Calculated properties

With HISS, we obtain for an extra hydrogen atom in an interstitial position near the boundary between Al$_{2}$O$_{3}$ (amorphous) and MoS$_{2}$ (monolayer) (0.3 Å into the monolayer MoS2 from interface 2, bonded to 1 O at charge +1, bonded to 1 S at charge -1) (remark: one site in one model; one charge is only metastable; includes a wider rearrangement of the stack; its depth differs with its charge; the same calculation in HSE06 missed its lab check) a trap energy above the valence band of 1L MoS$_{2}$, +1/0 transition of 5.21 eV and a trap energy above the valence band of 1L MoS$_{2}$, +1/-1 transition of 3.61 eV.